DFT results

HISS predicts that rhombohedral ordered Ba0.75Ca0.25Si2 (R32, no. 155) has a mean electron mass of 0.40 electron masses. vdW-DF-cx gives CsBrF2 (R-3m) a mean electron mass of 1.42 electron masses. r²SCAN gives tetragonal HgAg2SiS4 (I-42m, no. 121) a mean electron mass of 0.19 electron masses. r2SCAN+D4 predicts that trigonal ZnH2CdO2Cl2 (P3m1, no. 156) has a mean electron mass of 0.34 electron masses. r²SCAN predicts that Hf3Si5C8 (P3m1) has a mean electron mass of 0.47 electron masses. DFT-LDA gives Ca2Nb2O7 (C2/m) a mean electron mass of 2.51 electron masses. DFT-LDA gives monoclinic magnesium metagermanate (P2_1/m, no. 11) a mean electron mass of 0.38 electron masses. r²SCAN gives Hg4Zn4Se7S (P1) a mean electron mass of 0.06 electron masses. r²SCAN predicts that orthorhombic CdBa3O4 (Cmmm, no. 65) has a mean electron mass of 0.35 electron masses. r2SCAN+D3(BJ)-ATM predicts that tetragonal AlHg2CuTe4 (I-4, no. 82) has a mean electron mass of 0.05 electron masses. rSCAN predicts that orthorhombic SnAu2BaS4 (I222, no. 23) has a mean electron mass of 0.40 electron masses. r²SCAN gives monoclinic Al2InAs2P (Pm, no. 6) (remark: doubtful) a mean electron mass of 0.33 electron masses. MS1 predicts that ZnN6 (C2) (remark: doubtful) has a mean electron mass of 1.46 electron masses. DFT-LDA gives monoclinic RhBiI6 (C2, no. 5) a mean electron mass of 0.84 electron masses. DFT-LDA predicts that rhombohedral Bi2CaS4 (R-3m, no. 166) has a mean electron mass of 0.25 electron masses. MS1 predicts that rhombohedral ZrSc2CaO6 (R-3, no. 148) has a mean electron mass of 1.62 electron masses.